r2SCAN+rVV10 run on clean Rh(111) surface, surface Rh atom (bonded to 9 Rh, and to W of the adsorbate; 0.1 Å above the adsorbate-free surface's top heavy atom) beside intact adsorbed WF6, at a coverage of 1.01/nm² finished: minimum bond distance r_min(Rh–Rh) = 2.69 Å, longest Rh–Rh bond = 2.75 Å, surface–adsorbate Rh–W bond length = 2.35 Å